{"compound": "adlayer of cymene on Ru(0001)", "system": "1.59 nm² cell, cymene: p-cymene", "method": "r2SCAN+rVV10//rev-vdW-DF2", "remark": "not checked against measurements", "average adsorption energy per adsorbate at a coverage of 0.6 nm⁻² (negative if bound) [eV]": -3.25, "average adsorption energy per adsorbate at a coverage of 1.3 nm⁻² (negative if bound) [eV]": -3.04, "average adsorption energy per adsorbate at a coverage of 1.9 nm⁻² (negative if bound) [eV]": -2.81}